Q: What does optB88-vdW//rev-vdW-DF2 give for the reaction Hf(CH3O)(MeCp)(CH3)* → Hf(CH3O)(CH3)* + (MeCp)* on Hf/N-terminated HfN(100) (remark: the same calculation in rev-vdW-DF2 missed its lab check)?
A: The activation energy from the adsorbed reactant is 1.38 eV.